DFT results

Compound & Symmetry & System & Functional & Remark & Result \\
\hline
chromium manganese cobalt silicide (CrMnCoSi) & F-43m & (110) face, 4.0 Å slab & r2SCAN meta-GGA & - & net spin moment 2.22 μB/atom \\
La-Zn-Ga-Al compound La2ZnGa3Al4 & P-4m2 & Sn at the Ga position (SnGa) (5-fold site), sublattice concentration 1/12 & HSE06 hybrid DFT & - & DOS near E_F (about ±0.4 eV) 0.346 states/eV per atom \\
Ti-Pt-Al compound Ti2PtAl3 & Cmmm & (100) face, 9.5 Å slab & DFT-LDA & - & workfunction 4.24 eV \\
Na3Ba3PBi2 & P31m & - & SOGGA11 & - & calculated maximum gap around the Fermi energy 0.871 eV; calculated occupied-unoccupied gap 0.871 eV \\
europium hydride (EuH2) & Pnma & (010) face, 5.4 Å slab & GGA-PBEsol & - & net spin moment 2.33 μB/atom \\
Sc-W-Ru compound Sc4WRu5 & P4/mmm & (110) face, 8.9 Å slab & HSE06 hybrid DFT & - & calculated band gap E_g 0.00 eV \\
NaCl-type NpSb & - & - & GGA-PBEsol & - & ΔH_f 0.06 eV/atom \\
WReS3Se & Cm & - & r²SCAN+D3(BJ) & - & cell parameter a 12.72 Å; lattice constant b 3.197 Å; c lattice constant 5.517 Å; theoretical density 8.158 g/cc; nearest-neighbor distance averaged over all atoms 2.403 Å; ∠(a, c) of the conventional cell 98.43 deg \\
Ru2CuAl3 & Cmmm & (010) surface, 6.2 Å film & GGA-PBEsol & - & DOS near E_F (about ±0.2 eV) 0.442 states/eV per atom \\
Co-Pd-Ni compound CoPdNi4 & P3m1 & (11-20) face, 5.1 Å slab & HSEsol & doubtful: the run may have ended in a false, metastable or unconverged electronic or spin state & net spin moment 1.02 μB/atom \\
W-Ru-Co compound W4Ru3Co & Fmmm & - & GGA-PBEsol & - & DOS near E_F (about ±0.4 eV) 0.884 states/eV per atom \\
GeSbTe3 & - & S at the Te position (STe) (next to 1 Ge and 2 Sb) in a sheet, 16.7% S substitution & r2SCAN meta-GGA & - & DOS near E_F (about ±0.4 eV) 0.435 states/eV per atom \\